DFT results

Task: estimate the r2SCAN shifted to the HSE06 gap result for Na₂CdHfO₄ in #10.
Answer: n(589 nm) nearly ⊥ ab 1.85, refractive index along the b axis at 589 nm 1.95 and refractive index at 589 nm for light polarized at 9° to a 1.97

Q: What does r2SCAN+U shifted to the HSE06 gap give for Li₂AgUCl₈ in #2?
A: The refractive index at 589 nm in a direction 35° from the b axis is 1.81, the refractive index at 589 nm for light polarized at 45° to a is 1.85 and the principal refractive index at 589 nm (axis inclined 4° to c) is 2.17.